Calculations on arsenic-site carbon in CuAu-I ordered In0.5Ga0.5As (P-4m2, No. 115) (alloy with ordered site occupancies, energetically preferred defect structure taken separately for each charge) with DD-r²SCAN (remark: not checked against measurements) yield a lowest of the three principal elastic dipole components, charge -1, Fermi level pinned to the VBM (positive = lattice dilation) of -14.0 eV, an intermediate principal component of the defect elastic dipole in charge state -1, Fermi energy at the valence-band maximum, positive for a defect that expands the host of -11.7 eV and an elastic dipole tensor, max. principal value (q = -1, EF at VBM, > 0 for expansion) of -10.4 eV.
With HSE, we obtain for hafnium-site vanadium in baddeleyite-type HfO2 (lowest-energy configuration for each charge state) (remark: not checked against measurements) a lowest of the three principal elastic dipole components, charge +1, Fermi level pinned to the VBM (positive = lattice dilation) of -14.9 eV, an intermediate principal component of the defect elastic dipole in charge state +1, Fermi energy at the valence-band maximum, positive for a defect that expands the host of -6.1 eV and an elastic dipole tensor, max. principal value (q = +1, EF at VBM, > 0 for expansion) of 3.4 eV.
Calculations on hafnium-site germanium in zircon-type HfSiO4 (lowest-energy configuration for each charge state) with DD-r²SCAN (remark: not checked against measurements) yield a lowest eigenvalue of the elastic dipole tensor in charge state 0 (positive for lattice expansion) of -19.8 eV, an intermediate eigenvalue of the elastic dipole tensor in charge state 0 (positive for lattice expansion) of -15.7 eV and an elastic dipole tensor, max. principal value (q = 0, > 0 for expansion) of -1.0 eV.
With r²SCAN, we obtain for carbon-site aluminum in 4H-SiC (lowest-energy configuration for each charge state) (remark: the same atoms are lower as another defect; the spin is unsure; not checked against measurements) a lowest of the three principal elastic dipole components, charge +1, Fermi level pinned to the VBM (positive = lattice dilation) of 21.8 eV, an intermediate principal component of the defect elastic dipole in charge state +1, Fermi energy at the valence-band maximum, positive for a defect that expands the host of 21.8 eV and an elastic dipole tensor, max. principal value (q = +1, EF at VBM, > 0 for expansion) of 29.9 eV.
Calculations on aluminum-site osmium in AlN (lowest-energy configuration for each charge state) with HSE (remark: not checked against measurements) yield a lowest eigenvalue of the elastic dipole tensor in charge state 0 (positive for lattice expansion) of -0.6 eV, an intermediate eigenvalue of the elastic dipole tensor in charge state 0 (positive for lattice expansion) of 6.7 eV and an elastic dipole tensor, max. principal value (q = 0, > 0 for expansion) of 12.5 eV.
Calculations on the zinc–zinc complex (Zn_Ga–Zn_Ga) in InGaZnO4 (P2/m, No. 10) (ordered cation sublattice, most stable configuration taken separately for each charge state) with HSEsol (remark: the supercell may bias an open shell's anisotropy; not checked against measurements) yield a lowest of the three principal elastic dipole components, charge +1, Fermi level pinned to the VBM (positive = lattice dilation) of 3.6 eV, an intermediate principal component of the defect elastic dipole in charge state +1, Fermi energy at the valence-band maximum, positive for a defect that expands the host of 6.7 eV and an elastic dipole tensor, max. principal value (q = +1, EF at VBM, > 0 for expansion) of 7.2 eV.
Calculations on zinc-site titanium in ZnO (lowest-energy configuration for each charge state) with r²SCAN (remark: not checked against measurements) yield a lowest of the three principal elastic dipole components, charge +2, Fermi level pinned to the VBM (positive = lattice dilation) of 6.1 eV, an intermediate principal component of the defect elastic dipole in charge state +2, Fermi energy at the valence-band maximum, positive for a defect that expands the host of 8.7 eV and an elastic dipole tensor, max. principal value (q = +2, EF at VBM, > 0 for expansion) of 8.7 eV.
With DD-r²SCAN, we obtain for Al on Si's site next to Sn on Si's site in diamond cubic Si (Fd-3m) (in its lowest form at each charge) a lowest eigenvalue of the elastic dipole tensor in charge state 0 (positive for lattice expansion) of 4.9 eV, an intermediate eigenvalue of the elastic dipole tensor in charge state 0 (positive for lattice expansion) of 13.0 eV and an elastic dipole tensor, max. principal value (q = 0, > 0 for expansion) of 13.0 eV.
Calculations on Cl on O's site next to interstitial H in monoclinic ZrO2 (P21/c) (in its lowest form at each charge) with r²SCAN (remark: the supercell may bias an open shell's anisotropy; not checked against measurements) yield a lowest of the three principal elastic dipole components, charge -1, Fermi level pinned to the VBM (positive = lattice dilation) of 4.7 eV, an intermediate principal component of the defect elastic dipole in charge state -1, Fermi energy at the valence-band maximum, positive for a defect that expands the host of 11.0 eV and an elastic dipole tensor, max. principal value (q = -1, EF at VBM, > 0 for expansion) of 17.7 eV.
Calculations on aluminum-site tantalum in alpha-Al2O3 (lowest-energy configuration for each charge state) with HSE (remark: the supercell may bias an open shell's anisotropy; not checked against measurements) yield a lowest of the three principal elastic dipole components, charge +1, Fermi level pinned to the VBM (positive = lattice dilation) of 11.5 eV, an intermediate principal component of the defect elastic dipole in charge state +1, Fermi energy at the valence-band maximum, positive for a defect that expands the host of 14.7 eV and an elastic dipole tensor, max. principal value (q = +1, EF at VBM, > 0 for expansion) of 19.6 eV.
Calculations on Nb on Co's site next to a vacancy of Co in hcp Co (P63/mmc) (in the lowest form on its migration path) with GGA-PBEsol (remark: a rival form or path lies close; the same calculation in RPBE missed its lab check) yield a lowest principal value of the force dipole tensor (positive when it dilates the crystal) of -1.5 eV, a second-largest principal component of the elastic dipole tensor (positive if the defect expands the lattice) of 1.1 eV and a P1 (elastic dipole principal values ordered P1 ≥ P2 ≥ P3, positive for dilatation of the crystal) of 5.4 eV.
Calculations on the silicon–fluorine complex (Si_Hf–F_O) in ordered Hf0.5Zr0.5O2 (Pc, No. 7) (alloy with ordered site occupancies, energetically preferred defect structure taken separately for each charge) with r²SCAN (remark: not checked against measurements) yield a lowest of the three principal elastic dipole components, charge +1, Fermi level pinned to the VBM (positive = lattice dilation) of -0.1 eV, an intermediate principal component of the defect elastic dipole in charge state +1, Fermi energy at the valence-band maximum, positive for a defect that expands the host of 8.9 eV and an elastic dipole tensor, max. principal value (q = +1, EF at VBM, > 0 for expansion) of 10.2 eV.
With HSEsol, we obtain for the vacancy–boron complex (V_Mg–B_Mg) in MgO (lowest-energy configuration for each charge state) (remark: not checked against measurements) a lowest of the three principal elastic dipole components, charge +1, Fermi level pinned to the VBM (positive = lattice dilation) of 0.4 eV, an intermediate principal component of the defect elastic dipole in charge state +1, Fermi energy at the valence-band maximum, positive for a defect that expands the host of 4.8 eV and an elastic dipole tensor, max. principal value (q = +1, EF at VBM, > 0 for expansion) of 10.5 eV.
With GGA-PBEsol, we obtain for the vacancy–nitrogen complex (V_P–N_P) in InP (at the energy minimum of the migration path) (remark: a rival form or path lies close; the same calculation in r2SCAN missed its lab check) a lowest of the three principal elastic dipole components, charge +1, Fermi level pinned to the VBM (positive = lattice dilation) of -18.3 eV, an intermediate principal component of the defect elastic dipole in charge state +1, Fermi energy at the valence-band maximum, positive for a defect that expands the host of -15.1 eV and an elastic dipole tensor, max. principal value (q = +1, EF at VBM, > 0 for expansion) of -9.5 eV.
Calculations on As on Ge's site next to a vacancy of Ge in rutile GeO2 (P42/mnm) (in its lowest form at each charge) with DD-r²SCAN (remark: the supercell may bias an open shell's anisotropy; not checked against measurements) yield a lowest of the three principal elastic dipole components, charge -2, Fermi level pinned to the VBM (positive = lattice dilation) of 0.0 eV, an intermediate principal component of the defect elastic dipole in charge state -2, Fermi energy at the valence-band maximum, positive for a defect that expands the host of 8.2 eV and an elastic dipole tensor, max. principal value (q = -2, EF at VBM, > 0 for expansion) of 10.0 eV.
With HSE, we obtain for W on Ga's site in wurtzite GaN (P63mc) (in its lowest form at each charge) (remark: not checked against measurements) a lowest of the three principal elastic dipole components, charge +3, Fermi level pinned to the VBM (positive = lattice dilation) of 4.1 eV, an intermediate principal component of the defect elastic dipole in charge state +3, Fermi energy at the valence-band maximum, positive for a defect that expands the host of 14.0 eV and an elastic dipole tensor, max. principal value (q = +3, EF at VBM, > 0 for expansion) of 14.0 eV.